{"compound": "ScTi5N6", "space_group": "C2/m", "method": "PET-MAD-S 1.6 (machine-learned potential)", "bulk modulus B0 [GPa]": 240}
{"compound": "C10H15N3S8", "space_group": "P1", "method": "DD-RSH-CAM", "calculated smallest direct gap [eV]": 4.043}
{"compound": "HgSnBi2", "space_group": "Fm-3m", "system": "under 4.5 GPa pressure", "method": "DFT-r2SCAN", "remark": "doubtful", "DOS within ~0.2 eV of EF [states/eV per atom]": 0.615, "avg. Fermi velocity vF [10⁵ m/s]": 8.991}
{"compound": "CH4N2S", "space_group": "P-421m", "method": "AFQMC", "cohesive energy (E_coh) [eV per atom]": 3.903}